an O vacancy with added SH near the interface of amorphous SiO2 on amorphous InGaZnO4, 0.8 Å into the amorphous InGaZnO4 from interface 1 by DFT (r2SCAN) (remark: one site in one model; the glass itself may hold the carrier; the passivant doesn't stay bonded at the defect; includes a wider rearrangement of the stack; an unsure charge correction; the same calculation in HSE06 missed its lab check) → thermodynamic charge-state transition energy (+6/+5) measured from the valence band top of amorphous InGaZnO₄ 0.49 eV, thermodynamic charge-state transition energy (+5/+1) measured from the valence band top of amorphous InGaZnO₄ 0.95 eV
near-interfacial V_O defect with one Se atom added, a-Al₂O₃ on a-InGaZnO₄, 0.2 Å deep in a-InGaZnO₄, measured from interface 1 by hybrid DFT (HSE06) (remark: one site in one model; a metastable level; the glass itself may hold the carrier; includes a wider rearrangement of the stack; this method missed its lab check) → thermodynamic charge-state transition energy (+1/0) measured from the valence band top of amorphous InGaZnO₄ 1.86 eV